Calculated properties

| crystal | symmetry | functional | remark | result | experimental value |
|---|---|---|---|---|---|
| Sc2RuNi | Fm-3m, cubic | DFT (PBEsol) | without LO-TO splitting | highest-frequency Γ mode without LO–TO splitting 273 1/cm | - |
| ZrO2 | P42/nmc | DFT (r2SCAN) | - | softest optical mode frequency at q = 0 (negative if unstable) 103.4 1/cm; lattice thermal conductivity at room temperature, averaged over x, y and z 5.395 W m⁻¹ K⁻¹; phonon thermal conductivity κph in the plane normal to c at room temperature 6.007 W m⁻¹ K⁻¹; lattice contribution to the c-axis thermal conductivity at room temperature 4.170 W m⁻¹ K⁻¹; κl,avg (300 K, no isotope scattering) 5.413 W m⁻¹ K⁻¹ | thermal conductivity 2.3 W/(m K) (TZP ceramic), thermal conductivity 3 W/(m K) (tetragonal (Y-TZP), ceramic, yttria-stabilised) |
| KNaSe6At2 | R3, rhombohedral | hybrid DFT (HSE06) | - | E_f -0.37 eV atom⁻¹ | - |
| Cu2CdGeS2Se2 | Fmm2, orthorhombic | DFT (PBEsol) | - | calculated bandgap energy 0.16 eV | - |